DFT results

formula; symmetry; system; theory; remark; isotropic ⁶⁹Ga hyperfine coupling a [MHz]; axial ⁶⁹Ga hyperfine coupling b (A∥ = a + 2b) [MHz]
wurtzite GaN; No. 186; defect pair of substitutional Sn on the Ga site and a vacancy on the Ga sublattice (Sn_Ga–V_Ga), charge +1, spin 3/2, about Cs symmetry, nucleus: Ga with 4 N at 1.93 to 1.95 Å, 1.93 Å from the atom with the most spin, mean of 2 alike, the higher in isotropic coupling's size of 2 such; DFT-HSE06; "the ground state is unsure; the isotropic part lacks core polarization"; -35.1; -0.29